Calculated properties

formula	space group	case	method	remark	result
Ta₃Ag₂ (110)	I4/mmm, No. 139	film thickness 4.7 Å	HSE	doubtful: it includes the strain energy of another functional's geometry	surface energy 1.88 J/m2
Ta₂MoSi₂C₅	P3m1, No. 156	substitutional niobium on the tantalum site (site 1 of 2), doped with 12.5% niobium	r²SCAN	-	lattice parameter a 3.216 Å; c-axis lattice parameter 13.79 Å; avg. dopant–NN distance (4 neighbors) 2.106 Å; volume change per atom 0.038 %
Ti₆Ru₇Al₁₆	Fm3̄m, No. 225	neutral titanium monovacancy, 29-atom cell, μ_i = μ_i(pure element)	HSE	doubtful: it includes the strain energy of another functional's geometry	energy of formation 1.26 eV
CuS₂C₂O₆F₆	P1̄, No. 2	-	HISS	-	net spin moment 0.06 μ_B/atom
BeZnTe₂	I4̄2d, No. 122	substitutional boron on the zinc site, substituted fraction x = 1/8	HSE	doubtful	net spin magnetic moment per cell 0.500 Bohr magnetons; max. atomic spin moment m_s 0.157 Bohr magnetons
La₂FeAlO₆	I4/m, No. 87	-	GGA-PBEsol	not the ground state	lattice parameter a 5.412 Å; c-axis lattice parameter 7.756 Å
Sc₃Au₂Ga₄ (001)	C2/m, No. 12	film thickness 21.9 Å	HSE12s	-	calculated E_gap 0.00 eV
molybdenum dioxydifluoride	Cmcm, No. 63	-	LDA	-	calculated E_gap 2.82 eV
Ru₂PdNiSiGe₃	Cm, No. 8	-	HSE	-	N(E) within ~0.4 eV of E_F 0.204 states/eV per atom; energy of mixing ΔE_mix (reference states: Ru₂PdNiGe₄ and Ru₂PdNiSi₄, both in space group Pm) 6.702 meV/atom
VAu₈	I4/mmm, No. 139	-	r²SCAN	not the ground state	calculated E_gap 0.00 eV
alpha-titanium	P6₃/mmc, No. 194	-	GGA-PBEsol	-	N(E) within ~0.2 eV of E_F 1.128 states/eV per atom; average Fermi velocity 2.705 10⁵ m/s
MoGeSi (100)	P4/nmm, No. 129	film thickness 5.1 Å	HSE	-	N(E) within ~0.2 eV of E_F 0.397 states/eV per atom
Ti₂Co₄Al₃	P3̄m1, No. 164	substitutional silicon on the aluminum site (14-fold site), substituted fraction x = 1/12	GGA-PBEsol	-	N(E) within ~0.4 eV of E_F 0.710 states/eV per atom; net spin magnetic moment per cell 4.926 Bohr magnetons; max. atomic spin moment m_s 0.719 Bohr magnetons
Y3Ni2Si2	Immm	(010) surface, 10.1 Å film	MACE-MPA-0 (machine-learned potential)	-	surface energy 1.43 J/m2
Ba₂Pt₅Si	I4mm, No. 107	substitutional arsenic on the silicon site, substituted fraction x = 1/4	SOGGA	-	N(E) within ~0.4 eV of E_F 0.333 states/eV per atom
LaTl₅Te₄ (010)	C2/m, No. 12	film thickness 4.6 Å	HSE	-	calculated minimum direct band gap 1.993 eV